Calculated properties

Crystal & Symmetry & System & Method & Remark & Result \\
\hline
baddeleyite (zirconia) & - & platinum dopant on a zirconium site (Pt_Zr), net spin 1 μB at charge -1 and 0 μB at charge -2, in a metastable form at charge -1 & HISS & one charge is never the lowest (negative U); such values missed their lab check & reorganization energy in charge state -1, from the optimized geometry of charge state -2 1.08 eV; dimensionless Huang–Rhys coupling constant S for the defect relaxing in charge state -1 from its charge -2 geometry 33; energy of the effective phonon mode at charge -1, 1D configuration coordinate for the -1/-2 transition 27 meV; reorganization energy in charge state -2, from the optimized geometry of charge state -1 1.13 eV; dimensionless Huang–Rhys coupling constant S for the defect relaxing in charge state -2 from its charge -1 geometry 33; energy of the effective phonon mode at charge -2, 1D configuration coordinate for the -1/-2 transition 29 meV \\
dissociation of adsorbed CH3CH into adsorbed CH3C and H on the Si/Ti-terminated Ti5Si3(0001) surface & - & - & harmonic transition-state theory on optB88-vdW//rev-vdW-DF2 & the same calculation in rev-vdW-DF2 missed its lab check on barriers; the program warned about an electronic state & log10(kf/s⁻¹) at 200 °C 8.6; log10(kf/s⁻¹) at 300 °C 9.3; log10(kf/s⁻¹) at 400 °C 9.9; lg(k_rev/s⁻¹) at 300 °C, site-normalised, unit coverages -0.5 \\
HfO2 in the tetragonal P42/nmc structure with Gd replacing 12.5% of the cations and F replacing 6.25% of the anions & - & stress-free, one quasi-random Hf28Gd4O60F4 cell & LDA & the same calculation in r2SCAN+rVV10 missed its lab check; the tetragonal cell is distorted, and is tetragonal only on average & E − E_Pca2_1 22.8 meV per formula unit \\
diffusion of the pair of substitutional S and a vacancy on Ru sites along the coincidence interface of RuAl(110) with Si-terminated 3C-SiC(111) & - & matched at 13:20 surface cells, rotated by 16.1°, SiC strained by 0.8% and -1.3% & RPBE & the same calculation in r2SCAN missed its lab check; an idealized interface; the defect's lowest form includes an antisite, and might come apart & segregation energy relative to the same defect in bulk RuAl (negative = favourable) -1.47 eV \\
Al(Me-amd)(C2H5)2 adsorbed on Al/Cu-terminated η2-CuAl(001) (axes b < c < a) & - & Me-amd: N,N'-dimethylacetamidinate & detailed balance with unit sticking on r2SCAN+rVV10//rev-vdW-DF2 & the same calculation in rev-vdW-DF2 missed its lab check on binding energies & log10 of the desorption rate constant in s⁻¹ at 200 °C 1.6; log10 of the desorption rate constant in s⁻¹ at 300 °C 5.1; log10 of the desorption rate constant in s⁻¹ at 400 °C 7.6 \\
TaSi2 & P6222 & P trapped at a vacancy of Si, P next to 5 Ta and 7 Si & r²SCAN & - & smallest ħω of the three localized P modes in a rigid host lattice 33 meV; intermediate ħω of the three localized P modes in a rigid host lattice 33 meV; ħω_max of the three P modes (fixed host) 43 meV \\
rutile (titanium dioxide) & - & silver dopant on a titanium site (Ag_Ti), charge -2, spin 1/2, about C2h symmetry, nucleus: O with 2 Ti at 1.87 to 1.92 Å and 1 Ag at 2.10 Å, 2.1 Å from the atom with the most spin, mean of 2 alike & HSE06 & - & integrated p spin density inside the atomic PAW sphere 0.113 electrons \\
bare (10-10) surface of GaN & - & band of the antisymmetric C-H stretch of CH3 bonded to Si (the 3rd highest in wavenumber of 3 such; 2 modes per cell) at the reacting site after the step SiMe3(NMe2) → SiMe3* + NMe2*, 1.0 nm² cell & r2SCAN+rVV10 & not checked against measurements; the product may have lower forms & out-of-plane IR intensity per cell 4.7 km/mol \\
amorphous gallium-zinc oxide (1:1 Ga:Zn) & - & Zn atom (bonded to 4 O; to 5 O without the defect; 3.42 Å from the defect) at interstitial H (charge -1; as H on metal; nearest metals Zn at 1.7 Å, Zn at 1.7 Å, Ga at 2.6 Å, Ga at 3.0 Å and Zn at 3.4 Å) & HSE06 on r2SCAN geometries & such values missed their lab check; a learned potential made the glass; the structure isn't a minimum in HSE06; usually not the lowest form at this charge & ⁶⁷Zn quadrupole coupling constant (C_Q) 26.1 MHz \\
N/RuAl(110) (single adatom, bare surface) & - & - & rev-vdW-DF2 & not checked against measurements & adatom adsorption energy, E_ads = E(slab+atom) − E(slab) − E(atom) -6.035 eV \\
amorphous phase of In-Ga-Zn-O with 1:1:4 cation stoichiometry & - & Ga atom (bonded to 4 O; 3.30 Å from the defect) at interstitial H (charge +1; as a hydroxyl; nearest metals Zn at 2.4 Å, Zn at 2.4 Å, Zn at 2.4 Å, Zn at 2.6 Å and In at 2.7 Å) & LAK on r2SCAN geometries & such values missed their lab check; a learned potential made the glass; includes a lasting rearrangement of the glass & C_Q (e²qQ/h) of ⁷¹Ga 15.6 MHz \\
Mo(CH2CHCH2)4 + HCOOH → Mo(CH2CHCH2)3(HCOO) + CH3CHCH2 (gas-phase protonolysis) & - & - & r2SCAN-D4//ωB97X-D3(BJ) & the same calculation in ωB97M-V missed its lab check on activation energies; part of the path wasn't followed, so the barrier may be higher & enthalpy barrier at 298 K with respect to the free reactants on the singlet potential energy surface 80.1 kJ/mol \\
thermal ALD process for Mo5Si3 with MoO2Cl2 as the first precursor and SiH4 as the second reactant on Si-terminated Mo5Si3(110) & - & doses: 10 Pa for 2 s then 100 Pa for 10 s, with 5 s purges & a mean-field microkinetic model on RPBE//rev-vdW-DF2 (worse than guessing on published processes) & this model missed its lab check; some by-products' volatility is assumed; saturation is unsure, as dense layers rebuild the surface; no growth of Mo5Si3, with solid SiO2 favoured; that may be false, as this functional puts deposition too far uphill & net Mo GPC at 200 °C 0.00 atoms/nm²; net Si GPC at 200 °C 0.00 atoms/nm²; net Mo GPC at 300 °C 0.00 atoms/nm²; net Si GPC at 300 °C 0.00 atoms/nm²; net Mo GPC at 400 °C 0.011 atoms/nm²; net Si GPC at 400 °C 0.023 atoms/nm² \\
individual Al atom on the (211) surface of W & - & - & transition-state theory on RPBE with PBEsol's prefactor & the same calculation in r2SCAN+rVV10 missed its lab check on barriers & adatom hop rate per path along the easy diffusion direction at 25 °C 230000 s⁻¹; adatom hop rate per path along the easy diffusion direction at 100 °C 6.7e+06 s⁻¹; adatom hop rate per path along the easy diffusion direction at 250 °C 3.1e+08 s⁻¹; adatom hop rate per path along the easy diffusion direction at 400 °C 2.6e+09 s⁻¹ \\
an O vacancy with added 2 H near the interface of amorphous HfO2 on amorphous SiO2 & - & 5.5 Å into the amorphous SiO2 from interface 1 & TASK & one site in one model; a metastable level in HSE06; the passivant doesn't stay bonded at the defect; its depth differs with its charge; the same calculation in HSE06 missed its lab check & +4/+3 trap level above the valence band edge of amorphous HfO2 1.63 eV; +2/+1 trap level above the valence band edge of amorphous HfO2 4.17 eV \\
AlN (aluminum nitride) & - & calcium–titanium defect pair (Ca_Al–Ti_Al), in its lowest form at each charge & HSE06 & its two charges lie on unlike sites or axes; not checked against measurements & ε(0/-) − Ev 4.20 eV; pressure coefficient of ε(0/-1) − EV 18 meV/GPa; ∂(E_CBM − ε(0/-1))/∂P 26 meV/GPa \\
Ta4N5 & I4/m & Y solute, rich limits set by the pure elements or spontaneous vacancies, ignoring other compounds & r²SCAN & not checked against measurements; this route is in doubt & equilibrium interstitial diffusion activation energy Q in the Ta-rich limit, measured from its lowest-energy site 5.34 eV; equilibrium interstitial diffusion activation energy Q in the N-rich limit, measured from its lowest-energy site 7.30 eV \\
gaseous Si(CH2SiMe3)(OMe)3 & - & name: trimethoxy(trimethylsilylmethyl)silane & G0W0@ωB97X-D3(BJ)//ωB97X-D3(BJ) & - & electron binding energy of occupied level 7, numbered downward from the highest with degenerate levels taken together 11.6 eV; electron binding energy of occupied level 8, numbered downward from the highest with degenerate levels taken together 12.2 eV; electron binding energy of occupied level 9, numbered downward from the highest with degenerate levels taken together 12.9 eV; electron binding energy of occupied level 10, numbered downward from the highest with degenerate levels taken together 13.4 eV; electron binding energy of occupied level 11, numbered downward from the highest with degenerate levels taken together 13.8 eV; electron binding energy of occupied level 12, numbered downward from the highest with degenerate levels taken together 14.2 eV \\
amorphous In-Ga oxide (In:Ga = 3:1) & - & O atom (bonded to 3 In and 1 Ga; 2.56 Å from the defect) at interstitial H (charge +1; as a hydroxyl; nearest metals In at 2.6 Å, Ga at 2.6 Å, Ga at 2.7 Å, In at 2.9 Å and In at 2.9 Å) & r²SCAN & such values missed their lab check; a learned potential made the glass & electric quadrupole coupling constant C_Q of the O-17 nucleus 2.81 MHz; η (EFG) 0.43 \\
amorphous HfO2 between TaN(001) electrodes with 4.8 more O per nm² & - & Hf atom (bonded to 6 O at 1.98 to 2.28 Å; bonded to the added O; 3.0 Å into the amorphous HfO2 from the electrode's outer plane) at interstitial O (1.9 Å into the amorphous HfO2 from the electrode's outer plane) in a stack & r²SCAN & one small model of the interface; the stack has a lower, rebuilt form; includes a wider rearrangement of the stack & ground-state Bader charge of Hf 2.68 e; electron gain on the core-hole atom in bands within about 1 eV of the Fermi level 0.48 \\
SiH2N(CH3)2* → N(CH3)2* + SiH2* on the Mo/Si-terminated tetragonal MoSi2(110) surface & - & - & optB88-vdW//rev-vdW-DF2 & the same calculation in rev-vdW-DF2 missed its lab check & activation barrier relative to the adsorbed reactant 0.63 eV \\
bulk GaP (F-43m) in which Ge substitutes for 6.25% of the P (N_Ge = 1.5×10²¹ cm⁻³) & - & periodic array of neutral dopants, at the undoped r2SCAN lattice, no spin-orbit coupling & HSE06 on r2SCAN geometries & not checked against measurements & penetration of the Fermi level into the valence band of the impurity-free host with as many holes in a uniform negative background 0.346 eV \\
TaN(001)/a-Al2O3/TaN(001) (+4.8 O/nm²) & - & N vacancy (4.4 Å into the electrode from the electrode's outer plane; nearest its centre are Ta at 1.8 Å, Ta at 1.9 Å and Ta at 2.1 Å) in a stack & PBEsol on r2SCAN geometries & atoms' shifts narrowly missed their lab check; one small model of the interface; the stack has a lower, rebuilt form & initial-state N 1s BE shift due to the defect for the atom with the higher of 2 distinct values 3.0 Å from its center 0.06 eV; change in N 1s binding energy on introducing the defect (initial-state model, single-atom value, 3rd highest among 3 kinds of site 3.1 Å from the defect centre) -0.18 eV; defect-induced ΔEB(N 1s) (initial state, one atom 3.1 Å from the defect center, 2nd highest of 3 distinct values there) 0.00 eV; change in N 1s binding energy on introducing the defect (initial-state model, single-atom value, highest among 3 kinds of site 3.1 Å from the defect centre) 0.21 eV; defect-induced initial-state N 1s binding-energy shift averaged over 2 atoms 3.2 Å from the defect center (lower-valued of 2 site types at that distance) -0.31 eV; initial-state N 1s BE shift due to the defect for the atom with the higher of 2 distinct values 3.2 Å from its center -0.24 eV \\
amorphous indium-gallium oxide (1:2 In:Ga) & - & O atom (bonded to 3 Ga at 1.85 to 1.94 Å), defect-free, quenched sample 6 & LAK on r2SCAN geometries & such values missed their lab check; a learned potential made the glass & electric quadrupole coupling constant C_Q of the O-17 nucleus 4.06 MHz \\